Simulation summary

Formula  Space group  Method  Mean atomic volume [A^3/atom]
TiBi2AlO6  R-3  MACE-MPA-0 (machine-learned potential)  11.9
AlInSb₂  P-4m2  PBEsol  31.8
PbSiGe₂  Pmn2₁  PET-OMAD-S (machine-learned potential)  25.8
Si₂C  Pm  PET-MAD-S 1.6 (machine-learned potential)  13.2
SnHf3O8  P3m1  PBEsol  29.5
ZrNiSi2  Pmn21  MACE-MPA-0 (machine-learned potential)  14.3
ZrTiO₄  Pmn2₁  rigid-ion Morse (force field)  19.3
Ga₂SbP  P-4m2  PET-MAD-S 1.6 (machine-learned potential)  24.3
Zn₄Te₃S  P-43m  PBEsol  26.3
FeCo₄Pd  Cm  PBEsol  11.3
TiSnSe₄O₁₂  P-1  SevenNet-0 (machine-learned potential)  15.6
InGa₂Sn₃  I-4m2  LDA  23.3